Calculated properties

[N12] trigonal TiTa5Al2C4 in P-3m1, #164: formation energy = -0.7 eV per atom
[DFT-LDA] tetragonal Tl3GaS4 in I422, #97: formation energy = -0.2 eV per atom
[GGA-PBEsol] monoclinic Co3GaAlIn2 in C2/m, #12: formation energy = -0.1 eV per atom
[HSE06 hybrid DFT] ScZrNi2 in Fm-3m (remark: doubtful: it includes the strain energy of another functional's geometry): formation energy = -0.4 eV per atom
[r2SCAN meta-GGA] In5N2AsSb2 in Cm: formation energy = 0.0 eV per atom
[DFT-LDA] BaCu2In in R-3m (remark: doubtful: it includes the strain energy of another functional's geometry): formation energy = -0.1 eV per atom
[GGA-PBEsol] cubic NaBa2O6I in Fm-3m, #225: formation energy = -1.8 eV per atom
[OFR2] monoclinic SnGeSb3O10 in C2, #5 (remark: doubtful: it includes the strain energy of another functional's geometry): formation energy = -1.4 eV per atom
[r2SCAN+D3(BJ)] triclinic Mo2Se3Te in P-1, #2: formation energy = -0.6 eV per atom
[HSE06 hybrid DFT] hexagonal UPtSn in P-62m, #189 (remark: doubtful: it includes the strain energy of another functional's geometry): formation energy = -1.0 eV per atom
[GGA-PBEsol] orthorhombic Fr2GeP2 in Ibam, #72: formation energy = -0.4 eV per atom
[HSE06 hybrid DFT] Rb2CaCl2I2 in I4/mmm: formation energy = -2.1 eV per atom
[r2SCAN meta-GGA] triclinic TiAl7O12 in P1, #1: formation energy = -3.2 eV per atom
[vdW-DF2] MnCo2 in Cmcm (remark: doubtful: it includes the strain energy of another functional's geometry): formation energy = 0.1 eV per atom
[DFT-LDA] tetragonal YSc4 in I4/mmm, #139 (remark: doubtful: it includes the strain energy of another functional's geometry): formation energy = 0.1 eV per atom
[HSE06+D3(BJ)] AsP5 in Cm (remark: doubtful: it includes the strain energy of another functional's geometry): formation energy = 0.1 eV per atom